First-principles data

Formula  Symmetry  System  Theory  Remark  Result
C6H2B2Cl2O4  P-1  -  DFT-LDA  doubtful  hole effective mass (harmonic mean over directions) 1.670 m₀
Ta3Zr2CN4  P3m1  -  SG4  -  mean density of states in a window of roughly ±0.2 eV centred on E$_{F}$ 0.515 states/eV per atom
InIr$_{2}$Y  P6$_{3}$/mmc, hexagonal  -  MACE-MPA-0 (machine-learned potential)  -  mean atomic volume 20.0 A^3/atom
Fe6GeO8  Fm-3m  at 6 GPa  DFT (PBEsol)  -  magnetic moment 0.80 Bohr magnetons per atom
Ge$_{6}$SSe$_{4}$Te  Cm, monoclinic  pressure: 4.5 GPa  hybrid DFT (HSE06)  -  unit-cell parameter a 20.85 Å; b-axis lattice constant 3.883 Å; lattice parameter c 6.699 Å; mass density 5.880 g cm⁻³; average nearest-neighbor distance 2.596 Å; minimum distance from S to its nearest neighbors 2.500 Å
AuCo$_{6}$In$_{4}$Sn  P3m1, trigonal  -  MACE-MPA-0 (machine-learned potential)  -  elastic constant C$_{44}$ 15.40 GPa; Poisson's ratio (Voigt–Reuss–Hill average) 0.401; polycrystalline longitudinal sound velocity 3.447 km s⁻¹; polycrystalline transverse sound velocity 1.400 km s⁻¹; elastic Debye temperature θ$_{D}$ 185.1 K
BrI$_{5}$Rb$_{2}$V  I4mm, tetragonal  -  DFT (r2SCAN)  -  formation energy from the elements -1.28 eV atom⁻¹
Ti3Fe8Al  P3m1  -  DFT (r2SCAN)  doubtful  mean density of states in a window of roughly ±0.4 eV centred on E$_{F}$ 0.575 states/eV per atom; degree of spin polarisation around E$_{F}$ -10.59 %; maximum local spin moment 2.445 μB
RhRuTiTl  F$\bar{4}$3m, cubic  -  hybrid DFT (HSE06)  -  mean density of states in a window of roughly ±0.2 eV centred on E$_{F}$ 0.084 states/eV per atom
BaFMgP  P4/nmm, tetragonal  -  rev-vdW-DF2  -  formation energy from the elements -2.15 eV atom⁻¹
CuMg$_{4}$O$_{5}$  I4/m, tetragonal  -  DFT (PBEsol)  -  mean density of states in a window of roughly ±0.2 eV centred on E$_{F}$ 0.383 states/eV per atom; degree of spin polarisation around E$_{F}$ -50.30 %; maximum local spin moment 0.174 μB
Hf$_{6}$InPbZn$_{4}$  I4/mmm, tetragonal  +1% biaxial strain parallel to (001)  DFT (r2SCAN)  -  mean density of states in a window of roughly ±0.4 eV centred on E$_{F}$ 0.694 states/eV per atom; energy relative to the unstrained structure 1.547 meV atom⁻¹; average in-plane stress (tensile positive) 1.304 GPa